{"formula": "Rh3Ni9CaGe2As5", "sg": "No. 6", "case": "He interstitial defect", "xc": "r²SCAN", "remark": "in a cell of 40 atoms", "binding energy Eb of one inserted He atom [eV]": -0.42, "relaxation volume of one He interstitial [Å3]": 2.2}
{"formula": "ScNdCs2S4 (010) surface", "sg": "No. 13", "xc": "r2SCAN+rVV10", "E_surf [J/m^2]": 0.51}
{"formula": "NbTi15CuPb7O40 (201) surface", "sg": "No. 8", "xc": "r²SCAN", "E_surf [J/m^2]": 0.76}
{"formula": "RhAl3O6", "sg": "No. 146", "xc": "r²SCAN", "mass per unit volume [g/cm^3]": 5.14, "decomposition energy (negative if stable) [meV/atom]": 51, "atomization energy per atom [eV atom⁻¹]": 5.99}
{"formula": "Ba6CaZr(BO3)6", "sg": "R-3", "case": "(11-20) surface", "xc": "band alignment in G0W0 (on r2SCAN's bands)", "remark": "about 1.6 eV more on a face of like energy", "ionisation potential of the most stable crystal face from one-shot GW [eV]": 5.58, "EA (G0W0, most stable surface) [eV]": -1.55}
{"formula": "AlCr2O5", "sg": "Cmcm", "xc": "r²SCAN", "E_f [eV atom⁻¹]": -2.54}
{"formula": "Be4CuIr3 (110) surface", "sg": "No. 229", "xc": "r²SCAN", "E_surf [J/m^2]": 2.50}
{"formula": "TlAuCuP2", "sg": "No. 63", "xc": "r²SCAN", "mass per unit volume [g/cm^3]": 8.71, "decomposition energy (negative if stable) [meV/atom]": 63, "atomization energy per atom [eV atom⁻¹]": 3.33, "Fermi-level density of states [per eV per atom]": 0.34}
{"formula": "Sc2Co2Mg3O8", "sg": "No. 12", "xc": "HSE", "total magnetic moment per atom [μB/atom]": 0.00}
{"formula": "Ba2Ge5Si3O18", "sg": "No. 174", "xc": "r²SCAN", "total magnetic moment per atom [μB/atom]": 0.00}
{"formula": "In3MgAs3Te", "sg": "No. 160", "xc": "r2SCAN+rVV10", "calculated lowest direct bandgap [eV]": 0.34, "calculated Eg (with SOC) [eV]": 0.24}
{"formula": "BaBi2O4", "sg": "P1", "xc": "r²SCAN", "mass per unit volume [g/cm^3]": 7.89, "decomposition energy (negative if stable) [meV/atom]": 109, "atomization energy per atom [eV atom⁻¹]": 4.29}
{"formula": "ZnPd2Sc", "sg": "No. 139", "xc": "r²SCAN", "shear modulus [GPa]": 52, "Young's modulus [GPa]": 139}
{"formula": "SnPd4Sc3", "sg": "No. 229", "xc": "r²SCAN", "K0 [GPa]": 127}
{"formula": "CaSrSiB2O7", "sg": "No. 35", "case": "ion: Mn2+", "xc": "r2SCAN+U, scaled to measurement", "Mn²⁺ luminescence energy from r2SCAN+U [eV]": 2.03}
{"formula": "CuAgSe (132) surface", "sg": "No. 63", "xc": "r²SCAN", "E_surf [J/m^2]": 0.27}